r2SCAN ΔSCF run on amorphous 3:2:1 indium-gallium-zinc oxide, Ga atom (with a share of the trapped electrons; neighbours O at 1.89, 1.93 and 1.93 Å; nearest metal Zn at 2.51 Å; 1.71 Å from the defect) at an O vacancy (charge 0; the missing O was bonded to 1 Ga and 3 Zn; nearest metals Zn at 1.6 Å, Ga at 1.7 Å, Zn at 2.3 Å, Zn at 2.5 Å and In at 3.2 Å) (remark: not checked against measurements; a learned potential made the glass) finished: Ga 2p XPS binding energy shift vs. the mean over Ga atoms in the defect-free film = -0.74 eV
HSE06 ΔSCF on r2SCAN+rVV10 geometries run on bare (-111) surface of monoclinic ZrO2, F atom (bonded to Cl, and to Zr of the surface; one of 2 alike) of intact adsorbed ClF3, coverage = 0.75/nm2 (remark: not checked against measurements; at best metastable, as a reacted form is lower; less sure, as electrons probably drifted into a level that the hole pulls down) finished: F 1s chemical shift referenced to F bonded to Cl in gas-phase ClF3 (F–Cl 1.71 Å) = -2.43 eV
ωB97X-D3(BJ) run on gaseous MoO2(acac)I, acac: acetylacetonate finished: magnitude of the dipole moment = 7.92 D
PBEsol ΔSCF on r2SCAN+rVV10 geometries run on (111) surface of iridium with 25% of its fcc hollows occupied by oxygen in a 2×2 superstructure, Mo atom (bonded to 5 Cl, and to O of the surface) of intact adsorbed MoCl5, coverage = 0.98/nm2 (remark: not checked against measurements; may be in another magnetic state; at best metastable, as a reacted form is lower; a bond of the surface opens; less sure for a transition metal in a compound) finished: vacuum-referenced Mo 3d5/2 binding-energy shift from Mo bonded to 6 C in gas-phase molybdenum hexacarbonyl (using the adsorbate-free surface's work function) = 0.37 eV
r2SCAN+rVV10//rev-vdW-DF2 run on CH2CCH(CH2)O adsorbed on Rh(100) (remark: the same calculation in rev-vdW-DF2 missed its lab check) finished: formation energy (gas-phase references: CH4, H2O, H2) = 3.95 eV
rev-vdW-DF2 run on reaction AlH3(N(CH3)3)* → AlH3* + N(CH3)3* on Al/Ir-terminated IrAl(110) precovered with 9.8 F per nm², 1.02 nm² of surface per periodic cell (remark: this method missed its lab check on clean surfaces' barriers; the surface itself rearranges; a bond is so stretched that an adsorbate may be little more than its pieces; the layer rearranges into a lower form than its reference; it may split as it lands; the layer has a lower arrangement that the search missed; counts from the reactant's rearranged layer; the search may have missed a lower arrangement of the layer; may include a further rebuilding of the surface; no saddle was found on the path) finished: maximum energy along the proposed reaction path, relative to the adsorbed reactant = 0.93 eV
HSE06 on r2SCAN geometries run on amorphous ternary oxide containing gallium and zinc in a mole ratio of 2 to 1, H atom (neighbours Ga at 1.63 Å (which has 4 O), Zn at 1.74 Å (3 O); nearest O at 2.62 and 2.67 Å) at an O vacancy holding one H (charge 0; as H on metal; the missing O was bonded to 2 Ga and 1 Zn; nearest metals Ga at 1.6 Å, Zn at 1.8 Å, Ga at 3.0 Å, Zn at 3.3 Å and Ga at 3.4 Å) (remark: a learned potential made the glass; this form is never the stable one in HSE06) finished: l = 0 component of the spin population in the atom's PAW augmentation sphere = 0.000 electrons
HSE06 run on germanium dangling bond back-bonded to three O atoms with an H atom added, near the interface of GeO2 on germanium(001), 3.6 Å deep in a-GeO2, measured from interface 2 (remark: one site in one model; a lower structure may be missing; not checked against measurements) finished: H passivation (binding) energy vs. interstitial H at 5.0 Å depth in amorphous GeO2, EF − EV = 0 in Ge, positive if bound = 1.15 eV, E_bind(H) referenced to H interstitial 5.0 Å deep in a-GeO2, EF = EC of Ge, positive for binding = 1.42 eV
r2SCAN+rVV10 on rescaled r2SCAN geometries run on cobalt monosilicide (space group P213, cubic), one He atom captured by the Si monovacancy, He coordination: 7 Co + 6 Si (remark: not checked against measurements) finished: ZPE-uncorrected E_bind(He_i–vacancy) with attraction taken as positive = 4.05 eV, trapping energy of interstitial helium at the vacancy (positive if trapping is favourable, including r2SCAN zero-point energy) = 4.06 eV
CCSD(T)//ωB97X-D3(BJ) run on gas-phase dissociative ionization e⁻ + InH(NMe2) → InH + NMe2⁺ (rearranged) + 2 e⁻ (remark: not checked against measurements) finished: thermodynamic threshold (T = 0 K) = 6.83 eV
ωB97M-V//ωB97X-D3(BJ) run on gas-phase oxidative-addition pathway from IrCl(CO)3 + HI to IrHClI(CO)3 (remark: this method missed its lab check on transition metals' reaction enthalpies; the path may end in a higher isomer of the product) finished: enthalpy of reaction at 298 K = -72.6 kJ mol⁻¹, reaction Gibbs free energy (T = 100 °C, p = 1 bar) = -15.4 kJ mol⁻¹, reaction Gibbs free energy (T = 200 °C, p = 1 bar) = 0.4 kJ mol⁻¹, reaction Gibbs free energy (T = 300 °C, p = 1 bar) = 16.1 kJ mol⁻¹, reaction Gibbs free energy (T = 400 °C, p = 1 bar) = 31.8 kJ mol⁻¹
r2SCAN+rVV10 on rescaled r2SCAN geometries run on titanium (space group P63/mmc, hexagonal), P in an interstitial position, lowest-energy site, P coordinated by 6 Ti, P from PH3 with H2 released (remark: not checked against measurements) finished: E_sol (no ZPE) = -1.28 eV, solution energy with zero-point vibrational energy (ZPVE) evaluated at the r2SCAN level = -1.45 eV